Relaxed structures from a DFT study of the reaction GaCl(g) → GaCl* (adsorption of a growth species) on clean InAs(111)B-2×2

They can include metastable forms and reference structures, such as a clean host or a free molecule. Learned potentials proposed many of the starting structures, and made any amorphous part.

A slab (As48ClGaH18In36), relaxed in r2SCAN+rVV10 with the first 45 atoms held:
104
Lattice="14.8993 0 0 7.4496 12.9031 0 0 0 30" pbc="T T F"
H 3.526 0.086 6
H 5.761 1.204 6
H 13.061 3.011 6
H 10.976 4.388 6
H 13.211 5.505 6
H 5.611 7.312 6
H 18.425 8.689 6
H 5.761 9.806 6
H 13.061 11.613 6
As 4.966 0 6.51
As 12.416 4.301 6.51
As 4.966 8.602 6.51
H 12.416 0 7.4
H 1.242 2.151 7.4
H 8.691 2.151 7.4
H 4.966 4.301 7.4
H 8.691 6.452 7.4
H 16.141 6.452 7.4
H 12.416 8.602 7.4
H 8.691 10.753 7.4
H 16.141 10.753 7.4
In 4.966 0 9.15
In 12.416 0 9.15
In 1.242 2.151 9.15
In 8.691 2.151 9.15
In 4.966 4.301 9.15
In 12.416 4.301 9.15
In 8.691 6.452 9.15
In 16.141 6.452 9.15
In 4.966 8.602 9.15
In 12.416 8.602 9.15
In 8.691 10.753 9.15
In 16.141 10.753 9.15
As 0 0 10.028
As 7.45 0 10.028
As 3.725 2.151 10.028
As 11.175 2.151 10.028
As 7.45 4.301 10.028
As 14.899 4.301 10.028
As 3.725 6.452 10.028
As 11.175 6.452 10.028
As 7.45 8.602 10.028
As 14.899 8.602 10.028
As 11.175 10.753 10.028
As 18.624 10.753 10.028
In 7.375 4.287 12.633
In 3.754 6.418 12.647
In 14.811 8.637 12.623
In 22.288 12.881 12.618
In 11.22 2.108 12.665
In 3.821 2.212 12.67
In 14.888 4.277 12.692
In 11.229 6.483 12.652
In 7.404 8.598 12.692
In 11.265 10.722 12.653
In 18.684 10.835 12.671
In 14.874 12.891 12.737
As 2.504 0.012 13.192
As 17.37 8.633 13.192
As 9.927 4.302 13.257
As 9.933 8.617 13.519
As 13.679 2.112 13.608
As 2.488 4.302 13.603
As 6.186 6.438 13.604
As 13.688 6.459 13.584
As 9.924 0.021 13.671
As 6.249 2.152 13.729
As 6.223 10.757 13.666
As 13.658 10.728 13.756
In 2.535 0.02 15.727
In 17.371 8.66 15.728
In 9.954 4.341 15.81
In 13.616 6.563 16.229
In 10.051 8.62 16.181
In 13.614 1.921 16.266
In 2.7 4.307 16.296
In 6.027 6.301 16.262
In 21.006 10.943 16.343
In 10.14 0.093 16.394
In 6.189 2.379 16.434
In 13.53 10.538 16.488
As 8.637 6.437 16.746
As 12.425 4.247 16.761
As 1.339 2.038 16.893
As 16.231 6.587 16.867
As 19.716 8.629 16.9
As 8.77 10.894 16.866
As 4.865 0.002 16.967
As 16.19 10.668 16.963
As 8.838 2.402 17.172
As 12.445 0.017 17.625
As 4.945 4.346 17.621
As 12.267 8.371 17.561
As 11.981 4.129 19.14
As 8.747 5.995 19.127
As 1.745 1.234 19.17
As 16.659 7.334 19.16
As 18.82 8.578 19.176
As 16.663 9.826 19.215
As 9.204 11.639 19.159
As 11.355 12.893 19.218
As 9.51 3.581 19.298
Ga 11.181 6.482 19.375
Cl 11.743 7.469 21.229

A slab (As48ClGaH18In36), relaxed in r2SCAN+rVV10 with the first 45 atoms held:
104
Lattice="14.8993 0 0 7.4496 12.9031 0 0 0 30" pbc="T T F"
H 3.526 0.086 6
H 5.761 1.204 6
H 13.061 3.011 6
H 10.976 4.388 6
H 13.211 5.505 6
H 5.611 7.312 6
H 18.425 8.689 6
H 5.761 9.806 6
H 13.061 11.613 6
As 4.966 0 6.51
As 12.416 4.301 6.51
As 4.966 8.602 6.51
H 12.416 0 7.4
H 1.242 2.151 7.4
H 8.691 2.151 7.4
H 4.966 4.301 7.4
H 8.691 6.452 7.4
H 16.141 6.452 7.4
H 12.416 8.602 7.4
H 8.691 10.753 7.4
H 16.141 10.753 7.4
In 4.966 0 9.15
In 12.416 0 9.15
In 1.242 2.151 9.15
In 8.691 2.151 9.15
In 4.966 4.301 9.15
In 12.416 4.301 9.15
In 8.691 6.452 9.15
In 16.141 6.452 9.15
In 4.966 8.602 9.15
In 12.416 8.602 9.15
In 8.691 10.753 9.15
In 16.141 10.753 9.15
As 0 0 10.028
As 7.45 0 10.028
As 3.725 2.151 10.028
As 11.175 2.151 10.028
As 7.45 4.301 10.028
As 14.899 4.301 10.028
As 3.725 6.452 10.028
As 11.175 6.452 10.028
As 7.45 8.602 10.028
As 14.899 8.602 10.028
As 11.175 10.753 10.028
As 18.624 10.753 10.028
In 14.821 0.001 12.63
In 3.79 2.194 12.649
In 11.252 2.158 12.643
In 7.341 4.311 12.632
In 14.831 8.598 12.64
In 14.886 4.325 12.699
In 3.781 6.426 12.67
In 11.264 6.517 12.664
In 7.439 8.567 12.702
In 11.254 10.691 12.669
In 18.672 10.739 12.655
In 14.815 12.891 12.68
As 9.916 4.332 13.179
As 9.933 12.893 13.189
As 17.363 8.59 13.344
As 9.917 0.016 13.392
As 2.496 4.291 13.567
As 9.94 8.598 13.625
As 6.225 10.735 13.617
As 6.216 2.152 13.664
As 13.681 2.159 13.657
As 6.209 6.447 13.709
As 13.683 6.462 13.702
As 13.681 10.735 13.711
In 9.902 4.337 15.711
In 9.918 12.878 15.723
In 17.403 8.587 15.915
In 9.917 0.052 16.004
In 13.661 2.197 16.335
In 6.032 2.368 16.336
In 2.669 4.339 16.254
In 10.165 8.584 16.324
In 21.056 10.745 16.274
In 6.075 6.265 16.412
In 13.637 6.68 16.408
In 13.564 10.611 16.419
As 8.705 2.295 16.837
As 4.807 0.016 16.922
As 1.349 2.034 16.913
As 12.249 4.376 16.915
As 8.744 6.342 16.942
As 8.762 10.849 16.917
As 16.235 10.754 16.934
As 12.328 0.025 17.049
As 16.242 6.501 17.025
As 19.75 8.578 17.101
As 4.891 4.301 17.646
As 12.408 8.621 17.654
As 9.213 2.972 19.131
Ga 18.96 12.037 19.13
As 1.725 1.24 19.197
As 11.363 4.24 19.186
As 9.202 5.474 19.197
As 17.065 10.545 19.249
As 9.175 11.65 19.196
As 11.333 12.9 19.195
As 17.113 6.735 19.28
As 18.636 8.549 19.337
Cl 20.294 12.202 20.809

A slab (As48ClGaH18In36), relaxed in r2SCAN+rVV10 with the first 45 atoms held:
104
Lattice="14.8993 0 0 7.4496 12.9031 0 0 0 30" pbc="T T F"
H 3.526 0.086 6
H 5.761 1.204 6
H 13.061 3.011 6
H 10.976 4.388 6
H 13.211 5.505 6
H 5.611 7.312 6
H 18.425 8.689 6
H 5.761 9.806 6
H 13.061 11.613 6
As 4.966 0 6.51
As 12.416 4.301 6.51
As 4.966 8.602 6.51
H 12.416 0 7.4
H 1.242 2.151 7.4
H 8.691 2.151 7.4
H 4.966 4.301 7.4
H 8.691 6.452 7.4
H 16.141 6.452 7.4
H 12.416 8.602 7.4
H 8.691 10.753 7.4
H 16.141 10.753 7.4
In 4.966 0 9.15
In 12.416 0 9.15
In 1.242 2.151 9.15
In 8.691 2.151 9.15
In 4.966 4.301 9.15
In 12.416 4.301 9.15
In 8.691 6.452 9.15
In 16.141 6.452 9.15
In 4.966 8.602 9.15
In 12.416 8.602 9.15
In 8.691 10.753 9.15
In 16.141 10.753 9.15
As 0 0 10.028
As 7.45 0 10.028
As 3.725 2.151 10.028
As 11.175 2.151 10.028
As 7.45 4.301 10.028
As 14.899 4.301 10.028
As 3.725 6.452 10.028
As 11.175 6.452 10.028
As 7.45 8.602 10.028
As 14.899 8.602 10.028
As 11.175 10.753 10.028
As 18.624 10.753 10.028
In 7.388 4.298 12.639
In 3.785 6.41 12.649
In 14.792 8.597 12.638
In 22.303 12.864 12.614
In 7.394 0.009 12.702
In 11.191 2.15 12.655
In 3.807 2.215 12.662
In 14.9 4.363 12.681
In 11.227 6.489 12.672
In 7.447 8.586 12.7
In 11.241 10.677 12.664
In 18.685 10.797 12.66
As 17.364 8.605 13.188
As 9.959 12.899 13.181
As 9.923 4.321 13.346
As 13.694 2.157 13.464
As 9.916 0.01 13.554
As 2.491 4.311 13.601
As 6.21 6.447 13.631
As 9.938 8.592 13.643
As 6.229 2.166 13.706
As 13.656 6.456 13.714
As 6.228 10.745 13.659
As 13.668 10.749 13.687
In 2.528 0.008 15.712
In 17.364 8.629 15.721
In 9.908 4.293 15.917
In 13.71 2.137 16.062
In 9.948 0.052 16.225
In 2.757 4.348 16.291
In 6.143 6.274 16.302
In 6.244 10.732 16.339
In 6.114 2.359 16.408
In 13.579 6.608 16.424
In 10.139 8.509 16.366
In 13.525 10.563 16.371
As 1.368 2.069 16.842
As 4.843 0.013 16.948
As 16.234 6.583 16.917
As 19.707 8.573 16.917
As 16.193 10.649 16.915
As 8.839 10.86 16.912
As 12.363 4.225 16.953
As 8.687 6.341 17.032
As 12.461 0.056 17.065
As 8.729 2.258 17.09
As 4.98 4.351 17.643
As 12.414 8.59 17.659
Ga 12.107 1.213 19.148
As 1.703 1.293 19.136
As 3.869 0.049 19.203
As 16.684 7.395 19.19
As 18.838 8.644 19.201
As 16.683 9.892 19.194
As 9.169 11.697 19.185
As 9.259 3.231 19.337
As 11.763 3.604 19.264
As 8.449 5.458 19.283
Cl 19.09 12.887 20.85

A slab (As48ClGaH18In36), relaxed in r2SCAN+rVV10 with the first 45 atoms held:
104
Lattice="14.8993 0 0 7.4496 12.9031 0 0 0 30" pbc="T T F"
H 3.526 0.086 6
H 5.761 1.204 6
H 13.061 3.011 6
H 10.976 4.388 6
H 13.211 5.505 6
H 5.611 7.312 6
H 18.425 8.689 6
H 5.761 9.806 6
H 13.061 11.613 6
As 4.966 0 6.51
As 12.416 4.301 6.51
As 4.966 8.602 6.51
H 12.416 0 7.4
H 1.242 2.151 7.4
H 8.691 2.151 7.4
H 4.966 4.301 7.4
H 8.691 6.452 7.4
H 16.141 6.452 7.4
H 12.416 8.602 7.4
H 8.691 10.753 7.4
H 16.141 10.753 7.4
In 4.966 0 9.15
In 12.416 0 9.15
In 1.242 2.151 9.15
In 8.691 2.151 9.15
In 4.966 4.301 9.15
In 12.416 4.301 9.15
In 8.691 6.452 9.15
In 16.141 6.452 9.15
In 4.966 8.602 9.15
In 12.416 8.602 9.15
In 8.691 10.753 9.15
In 16.141 10.753 9.15
As 0 0 10.028
As 7.45 0 10.028
As 3.725 2.151 10.028
As 11.175 2.151 10.028
As 7.45 4.301 10.028
As 14.899 4.301 10.028
As 3.725 6.452 10.028
As 11.175 6.452 10.028
As 7.45 8.602 10.028
As 14.899 8.602 10.028
As 11.175 10.753 10.028
As 18.624 10.753 10.028
In 14.813 0.001 12.627
In 7.36 4.303 12.63
In 14.81 8.601 12.63
In 7.413 0 12.698
In 11.244 2.117 12.653
In 3.787 2.204 12.661
In 14.883 4.308 12.706
In 3.793 6.4 12.662
In 11.243 6.504 12.662
In 7.434 8.595 12.706
In 11.236 10.701 12.661
In 18.694 10.788 12.653
As 2.478 0.001 13.186
As 9.925 4.308 13.193
As 17.375 8.596 13.192
As 9.935 0 13.538
As 2.488 4.304 13.617
As 9.938 8.599 13.617
As 13.676 2.149 13.658
As 6.219 2.157 13.669
As 6.224 6.447 13.68
As 13.674 6.456 13.679
As 13.668 10.746 13.669
As 6.227 10.754 13.656
In 2.48 0 15.721
In 9.927 4.308 15.729
In 17.377 8.596 15.729
In 10.11 -0.001 16.207
In 13.572 2.003 16.335
In 6.094 2.329 16.349
In 2.696 4.311 16.317
In 10.146 8.591 16.317
In 13.542 10.575 16.35
In 21.025 10.901 16.333
In 6.113 6.26 16.364
In 13.565 6.644 16.363
As 4.827 0.001 16.907
As 1.314 2.041 16.898
As 8.754 2.242 16.854
As 12.285 4.305 16.903
As 8.765 6.329 16.937
As 16.216 6.574 16.937
As 19.735 8.6 16.902
As 16.202 10.661 16.855
As 8.765 10.861 16.898
As 12.377 -0.001 17.517
As 4.954 4.295 17.631
As 12.404 8.607 17.631
As 9.242 2.939 19.146
As 16.691 9.964 19.146
As 3.909 0.001 19.178
As 1.75 1.246 19.174
As 11.381 4.227 19.174
As 9.228 5.475 19.194
As 16.68 7.428 19.194
As 18.832 8.677 19.173
As 9.2 11.657 19.174
Ga 10.47 0.008 19.725
Cl 11.943 0.017 21.379

A slab (As48ClGaH18In36), relaxed in r2SCAN+rVV10 with the first 45 atoms held:
104
Lattice="14.8993 0 0 7.4496 12.9031 0 0 0 30" pbc="T T F"
H 3.526 0.086 6
H 5.761 1.204 6
H 13.061 3.011 6
H 10.976 4.388 6
H 13.211 5.505 6
H 5.611 7.312 6
H 18.425 8.689 6
H 5.761 9.806 6
H 13.061 11.613 6
As 4.966 0 6.51
As 12.416 4.301 6.51
As 4.966 8.602 6.51
H 12.416 0 7.4
H 1.242 2.151 7.4
H 8.691 2.151 7.4
H 4.966 4.301 7.4
H 8.691 6.452 7.4
H 16.141 6.452 7.4
H 12.416 8.602 7.4
H 8.691 10.753 7.4
H 16.141 10.753 7.4
In 4.966 0 9.15
In 12.416 0 9.15
In 1.242 2.151 9.15
In 8.691 2.151 9.15
In 4.966 4.301 9.15
In 12.416 4.301 9.15
In 8.691 6.452 9.15
In 16.141 6.452 9.15
In 4.966 8.602 9.15
In 12.416 8.602 9.15
In 8.691 10.753 9.15
In 16.141 10.753 9.15
As 0 0 10.028
As 7.45 0 10.028
As 3.725 2.151 10.028
As 11.175 2.151 10.028
As 7.45 4.301 10.028
As 14.899 4.301 10.028
As 3.725 6.452 10.028
As 11.175 6.452 10.028
As 7.45 8.602 10.028
As 14.899 8.602 10.028
As 11.175 10.753 10.028
As 18.624 10.753 10.028
In 7.358 4.301 12.631
In 14.81 8.607 12.63
In 22.27 12.895 12.623
In 7.423 0.001 12.705
In 11.228 2.107 12.653
In 3.793 2.202 12.66
In 14.887 4.314 12.699
In 3.796 6.405 12.66
In 11.24 6.504 12.66
In 7.434 8.597 12.706
In 11.241 10.701 12.661
In 18.689 10.801 12.657
As 2.484 0 13.191
As 9.923 4.307 13.192
As 17.377 8.602 13.186
As 9.934 -0.001 13.593
As 13.674 2.149 13.612
As 2.492 4.304 13.605
As 9.939 8.602 13.617
As 6.222 2.155 13.678
As 6.226 6.447 13.678
As 13.673 6.46 13.669
As 6.224 10.753 13.658
As 13.67 10.75 13.678
In 2.493 0 15.727
In 9.93 4.31 15.728
In 17.385 8.605 15.721
In 10.104 -0.001 16.286
In 13.567 1.998 16.269
In 2.696 4.314 16.301
In 13.562 6.64 16.35
In 10.146 8.589 16.318
In 21.02 10.902 16.335
In 6.092 2.33 16.362
In 6.11 6.262 16.362
In 13.544 10.572 16.361
As 1.298 2.053 16.853
As 8.757 2.263 16.894
As 12.301 4.299 16.87
As 8.763 6.33 16.933
As 16.213 6.571 16.899
As 19.734 8.596 16.905
As 16.204 10.637 16.898
As 8.76 10.863 16.896
As 12.275 12.902 16.939
As 12.411 0.017 17.526
As 4.945 4.301 17.629
As 12.404 8.597 17.63
As 1.666 1.285 19.144
As 3.859 0.021 19.195
As 9.268 3.012 19.168
As 11.446 4.232 19.157
As 9.264 5.504 19.192
As 16.673 7.365 19.173
As 18.83 8.615 19.18
As 16.674 9.861 19.173
As 9.149 11.688 19.168
Ga 13.458 1.632 19.748
Cl 12.891 0.271 21.399

A slab (As48ClGaH18In36), relaxed in r2SCAN+rVV10 with the first 45 atoms held:
104
Lattice="14.8993 0 0 7.4496 12.9031 0 0 0 30" pbc="T T F"
H 3.526 0.086 6
H 5.761 1.204 6
H 13.061 3.011 6
H 10.976 4.388 6
H 13.211 5.505 6
H 5.611 7.312 6
H 18.425 8.689 6
H 5.761 9.806 6
H 13.061 11.613 6
As 4.966 0 6.51
As 12.416 4.301 6.51
As 4.966 8.602 6.51
H 12.416 0 7.4
H 1.242 2.151 7.4
H 8.691 2.151 7.4
H 4.966 4.301 7.4
H 8.691 6.452 7.4
H 16.141 6.452 7.4
H 12.416 8.602 7.4
H 8.691 10.753 7.4
H 16.141 10.753 7.4
In 4.966 0 9.15
In 12.416 0 9.15
In 1.242 2.151 9.15
In 8.691 2.151 9.15
In 4.966 4.301 9.15
In 12.416 4.301 9.15
In 8.691 6.452 9.15
In 16.141 6.452 9.15
In 4.966 8.602 9.15
In 12.416 8.602 9.15
In 8.691 10.753 9.15
In 16.141 10.753 9.15
As 0 0 10.028
As 7.45 0 10.028
As 3.725 2.151 10.028
As 11.175 2.151 10.028
As 7.45 4.301 10.028
As 14.899 4.301 10.028
As 3.725 6.452 10.028
As 11.175 6.452 10.028
As 7.45 8.602 10.028
As 14.899 8.602 10.028
As 11.175 10.753 10.028
As 18.624 10.753 10.028
In 14.808 0 12.629
In 7.359 4.297 12.631
In 14.818 8.599 12.624
In 7.439 0.016 12.707
In 11.237 2.098 12.661
In 3.801 2.201 12.661
In 14.881 4.296 12.705
In 3.79 6.4 12.659
In 11.24 6.501 12.655
In 7.425 8.601 12.705
In 11.232 10.708 12.654
In 18.685 10.811 12.661
As 2.475 0.006 13.183
As 9.927 4.302 13.177
As 17.382 8.604 13.184
As 9.939 0.003 13.627
As 2.491 4.297 13.606
As 9.937 8.604 13.592
As 13.673 10.752 13.635
As 13.671 2.144 13.671
As 6.225 2.156 13.69
As 6.221 6.446 13.669
As 13.676 6.455 13.654
As 6.219 10.757 13.668
In 9.937 4.309 15.712
In 17.385 8.595 15.718
In 9.926 12.901 15.718
In 10.123 0.016 16.34
In 2.705 4.289 16.301
In 6.104 6.259 16.348
In 13.557 6.633 16.327
In 10.14 8.601 16.282
In 13.542 10.56 16.293
In 20.991 10.941 16.347
In 13.542 1.965 16.351
In 6.131 2.325 16.387
As 1.304 2.034 16.899
As 8.777 2.292 16.909
As 12.296 4.312 16.879
As 8.76 6.354 16.872
As 16.208 6.55 16.876
As 19.733 8.598 16.906
As 16.196 10.639 16.867
As 8.749 10.856 16.875
As 12.288 12.895 16.875
As 12.397 -0.001 17.632
As 4.953 4.298 17.631
As 12.402 8.603 17.595
As 9.245 5.594 19.147
As 16.646 7.347 19.147
As 16.638 9.842 19.137
As 9.218 11.632 19.147
As 11.38 12.871 19.146
As 1.762 1.223 19.164
As 9.241 3.096 19.181
As 11.397 4.351 19.153
As 18.807 8.586 19.17
Cl 7.564 0.193 19.626
Ga 13.909 11.129 19.947

A slab (As48ClGaH18In36), relaxed in r2SCAN+rVV10 with the first 45 atoms held:
104
Lattice="14.8993 0 0 7.4496 12.9031 0 0 0 30" pbc="T T F"
H 3.526 0.086 6
H 5.761 1.204 6
H 13.061 3.011 6
H 10.976 4.388 6
H 13.211 5.505 6
H 5.611 7.312 6
H 18.425 8.689 6
H 5.761 9.806 6
H 13.061 11.613 6
As 4.966 0 6.51
As 12.416 4.301 6.51
As 4.966 8.602 6.51
H 12.416 0 7.4
H 1.242 2.151 7.4
H 8.691 2.151 7.4
H 4.966 4.301 7.4
H 8.691 6.452 7.4
H 16.141 6.452 7.4
H 12.416 8.602 7.4
H 8.691 10.753 7.4
H 16.141 10.753 7.4
In 4.966 0 9.15
In 12.416 0 9.15
In 1.242 2.151 9.15
In 8.691 2.151 9.15
In 4.966 4.301 9.15
In 12.416 4.301 9.15
In 8.691 6.452 9.15
In 16.141 6.452 9.15
In 4.966 8.602 9.15
In 12.416 8.602 9.15
In 8.691 10.753 9.15
In 16.141 10.753 9.15
As 0 0 10.028
As 7.45 0 10.028
As 3.725 2.151 10.028
As 11.175 2.151 10.028
As 7.45 4.301 10.028
As 14.899 4.301 10.028
As 3.725 6.452 10.028
As 11.175 6.452 10.028
As 7.45 8.602 10.028
As 14.899 8.602 10.028
As 11.175 10.753 10.028
As 18.624 10.753 10.028
In 14.803 0 12.628
In 7.361 4.307 12.628
In 14.812 8.598 12.628
In 7.429 0.001 12.702
In 11.245 2.108 12.657
In 3.786 2.201 12.659
In 14.881 4.302 12.708
In 3.794 6.397 12.659
In 11.243 6.506 12.659
In 7.431 8.601 12.708
In 11.233 10.703 12.658
In 18.695 10.797 12.657
As 2.47 0 13.177
As 9.929 4.307 13.18
As 17.38 8.597 13.178
As 9.943 0.001 13.583
As 2.489 4.302 13.614
As 9.938 8.601 13.613
As 13.674 2.147 13.674
As 6.221 2.157 13.655
As 6.222 6.449 13.678
As 13.673 6.455 13.673
As 13.669 10.746 13.651
As 6.225 10.755 13.674
In 2.47 0 15.71
In 9.94 4.315 15.714
In 17.393 8.59 15.712
In 10.144 0.003 16.269
In 6.108 2.332 16.33
In 2.698 4.3 16.312
In 10.146 8.602 16.312
In 13.554 10.569 16.325
In 13.548 1.965 16.355
In 6.104 6.265 16.361
In 13.556 6.639 16.355
In 20.998 10.938 16.355
As 8.761 2.259 16.849
As 16.208 10.647 16.837
As 4.837 -0.001 16.851
As 1.31 2.038 16.9
As 12.286 4.301 16.905
As 8.759 6.336 16.907
As 16.21 6.568 16.902
As 19.733 8.605 16.914
As 8.76 10.864 16.898
As 12.383 0 17.618
As 4.958 4.287 17.624
As 12.409 8.613 17.621
As 3.97 0 19.13
As 9.204 3.008 19.131
As 16.637 9.9 19.122
As 1.808 1.247 19.167
As 11.363 4.269 19.172
As 9.204 5.509 19.173
As 16.642 7.398 19.169
As 18.797 8.646 19.178
As 9.257 11.655 19.166
Ga 14.928 12.858 19.773
Cl 15.04 12.736 21.965

A slab (As48ClGaH18In36), relaxed in r2SCAN+rVV10 with the first 45 atoms held:
104
Lattice="14.8993 0 0 7.4496 12.9031 0 0 0 30" pbc="T T F"
H 3.526 0.086 6
H 5.761 1.204 6
H 13.061 3.011 6
H 10.976 4.388 6
H 13.211 5.505 6
H 5.611 7.312 6
H 18.425 8.689 6
H 5.761 9.806 6
H 13.061 11.613 6
As 4.966 0 6.51
As 12.416 4.301 6.51
As 4.966 8.602 6.51
H 12.416 0 7.4
H 1.242 2.151 7.4
H 8.691 2.151 7.4
H 4.966 4.301 7.4
H 8.691 6.452 7.4
H 16.141 6.452 7.4
H 12.416 8.602 7.4
H 8.691 10.753 7.4
H 16.141 10.753 7.4
In 4.966 0 9.15
In 12.416 0 9.15
In 1.242 2.151 9.15
In 8.691 2.151 9.15
In 4.966 4.301 9.15
In 12.416 4.301 9.15
In 8.691 6.452 9.15
In 16.141 6.452 9.15
In 4.966 8.602 9.15
In 12.416 8.602 9.15
In 8.691 10.753 9.15
In 16.141 10.753 9.15
As 0 0 10.028
As 7.45 0 10.028
As 3.725 2.151 10.028
As 11.175 2.151 10.028
As 7.45 4.301 10.028
As 14.899 4.301 10.028
As 3.725 6.452 10.028
As 11.175 6.452 10.028
As 7.45 8.602 10.028
As 14.899 8.602 10.028
As 11.175 10.753 10.028
As 18.624 10.753 10.028
In 14.805 0.001 12.628
In 7.363 4.306 12.628
In 14.812 8.598 12.628
In 7.429 0 12.702
In 11.244 2.107 12.658
In 3.786 2.201 12.658
In 14.88 4.301 12.708
In 3.793 6.398 12.658
In 11.243 6.506 12.659
In 7.431 8.602 12.708
In 11.235 10.704 12.658
In 18.694 10.798 12.658
As 2.472 0 13.182
As 9.93 4.307 13.179
As 17.38 8.597 13.179
As 9.942 0 13.587
As 2.488 4.302 13.612
As 9.938 8.602 13.612
As 13.674 2.147 13.674
As 6.221 2.158 13.653
As 6.223 6.449 13.674
As 13.673 6.454 13.674
As 13.67 10.746 13.653
As 6.224 10.756 13.673
In 2.468 0 15.717
In 9.942 4.318 15.714
In 17.392 8.587 15.713
In 10.142 0.001 16.276
In 6.103 2.331 16.328
In 2.697 4.298 16.31
In 10.146 8.607 16.31
In 13.552 10.571 16.328
In 13.548 1.965 16.355
In 6.103 6.264 16.355
In 13.553 6.639 16.355
In 20.998 10.937 16.354
As 8.757 2.261 16.841
As 16.206 10.644 16.841
As 4.838 0 16.857
As 1.308 2.039 16.902
As 12.284 4.3 16.91
As 8.758 6.341 16.902
As 16.209 6.565 16.903
As 19.734 8.603 16.91
As 8.758 10.866 16.903
As 12.385 -0.001 17.618
As 4.957 4.289 17.62
As 12.407 8.613 17.62
As 3.968 0.002 19.137
As 9.189 3.011 19.124
As 16.641 9.895 19.124
As 1.804 1.249 19.169
As 11.349 4.261 19.175
As 9.194 5.512 19.167
As 16.644 7.394 19.169
As 18.801 8.642 19.175
As 9.253 11.658 19.169
Ga 14.987 12.891 19.743
Cl 15.205 12.843 21.93
